DFT-r2SCAN predicts that orthorhombic YZrSn [No. 62] (NM calculation) has a G of 30 GPa and a Young's modulus of 80 GPa.